Cd1 O3 S1 Zn3 in Pm, #6 | PBEsol | shortest Cd–neighbor distance in the first coordination shell: 2.175 angstrom | maximum first-shell bond length around cadmium: 2.563 angstrom
Be3 Cd1 O4 in Pm, #6 | PBEsol | shortest Cd–neighbor distance in the first coordination shell: 2.153 angstrom | maximum first-shell bond length around cadmium: 2.198 angstrom
Mg2CdO3 in C2/m | PBEsol | shortest Cd–neighbor distance in the first coordination shell: 2.272 angstrom | maximum first-shell bond length around cadmium: 2.329 angstrom
Cd4 S1 Se1 Te2 in Pm, #6 | PBE | shortest Cd–neighbor distance in the first coordination shell: 2.571 angstrom | maximum first-shell bond length around cadmium: 2.869 angstrom